* amorphous Al<sub>2</sub>O<sub>3</sub> surface at a coverage of 7.2 OH per nm², N atom (bonded to 2 C and Zr; one of 3 alike) of intact adsorbed Zr(NEtMe)4, 0.45 nm⁻² coverage: PBEsol ΔSCF on r2SCAN+rVV10 geometries (remark: not checked against measurements; one small patch, and a learned potential made the glass; the surface is metastable, as it has a lower form; at best metastable, as a reacted form is lower; a bond of the surface opens) N 1s binding energy shift relative to N bonded to 2 C and Zr in gas-phase TEMAZ 0.27 eV